Simulation summary

Within PBEsol on HSE06 geometries, Ti on Hf's site next to interstitial F in monoclinic HfO2 (P21/c) (charge -2, spin 1/2, about C1 symmetry, nucleus: Ti with 7 O at 1.97 to 2.39 Å, part of the defect and with the most spin) (remark: transition-metal guests' couplings missed their lab check; much of the isotropic part may be the PAW potential's error; the orbital term is left out, and may be large) is found to have an A$_{iso}$(⁴⁷Ti) of 30.5 MHz.
Within HSE06, Ga on Ti's site next to a vacancy of O in rutile TiO2 (P42/mnm) (charge +2, spin 1/2, about C1 symmetry, nucleus: Ti with 6 O at 1.80 to 2.18 Å, 2.18 Å from the atom with the most spin) is found to have an A$_{iso}$(⁴⁷Ti) of 2.71 MHz, an axial component of the ⁴⁷Ti hyperfine tensor, (A∥ − a$_{iso}$)/2 of 0.17 MHz, a quadrupole coupling constant eQV_zz/h for titanium-47 of -20.1 MHz, a η of 0.70, a spin density integrated over the atom's Voronoi cell of -0.013 electrons and a net s-electron spin within the atom's projector augmented-wave sphere of -0.001 electrons.
The Al-Ti pair (Al$_\text{Si}$–Ti$_\text{Hf}$) in HfSiO$_{4}$ (I4$_{1}$/amd, No. 141) (charge +2, spin 3/2, about C1 symmetry, nucleus: Ti with 7 O at 1.93 to 2.30 Å, part of the defect, 4.64 Å from the atom with the most spin) was studied in PBEsol on HSE06 geometries (remark: transition-metal guests' couplings missed their lab check; much of the isotropic part may be the PAW potential's error; the orbital term is left out, and may be large), where its A$_{iso}$(⁴⁷Ti) equals 1.04 MHz.
The Ti-H pair (Ti$_\text{Al}$–H$_\text{i}$) in wurtzite AlN (P6$_{3}$mc, No. 186) (charge +1, spin 1/2, about Cs symmetry, nucleus: Ti with 4 N at 1.94 to 2.14 Å, part of the defect and with the most spin) was studied in DD-PBE0 on HSE06 geometries (remark: transition-metal guests' couplings missed their lab check; this charge is never the stable one; much of the isotropic part may be the PAW potential's error; the orbital term is left out, and may be large), where its A$_{iso}$(⁴⁷Ti) equals 40.5 MHz.
Within r2SCAN on HSE06 geometries, the Ca-Ti pair (Ca$_\text{Zr}$–Ti$_\text{Zr}$) in monoclinic ZrO$_{2}$ (P2$_{1}$/c, No. 14) (charge -1, spin 1/2, about C1 symmetry, nucleus: Ti with 6 O at 1.84 to 2.15 Å, part of the defect, 2.83 Å from the atom with the most spin) (remark: transition-metal guests' couplings missed their lab check; this charge is never the stable one; in a test radical the isotropic part was over 25% off the all-electron value) is found to have an A$_{iso}$(⁴⁷Ti) of 3.08 MHz and an axial component of the ⁴⁷Ti hyperfine tensor, (A∥ − a$_{iso}$)/2 of -0.15 MHz.
Within PBEsol on HSE06 geometries, the Na-Sc pair (Na$_\text{Sr}$–Sc$_\text{Ti}$) in tetragonal TiSrO$_{3}$ (charge -1, spin 1/2, about C1 symmetry, nucleus: Ti with 6 O at 1.86 to 2.07 Å, 2.05 Å from the atom with the most spin) (remark: this charge is never the stable one; some of the distortion may be the host's own) is found to have an A$_{iso}$(⁴⁷Ti) of 2.41 MHz, an axial component of the ⁴⁷Ti hyperfine tensor, (A∥ − a$_{iso}$)/2 of -0.07 MHz, a quadrupole coupling constant eQV_zz/h for titanium-47 of -25.7 MHz and a spin density integrated over the atom's Voronoi cell of -0.021 electrons.